DFT results

[r2SCAN] CaAuBiSe3 (010) (space group P21/m, #11), 4.0 Å thin film (remark: doubtful: it includes the strain energy of another functional's geometry): surface energy per unit area = 0.30 J/m2
[HSE06] Mg3ZnAl3Ge2 (10-10) (space group P-62m, #189), 5.8 Å thin film (remark: doubtful: it includes the strain energy of another functional's geometry): surface energy per unit area = 0.91 J/m2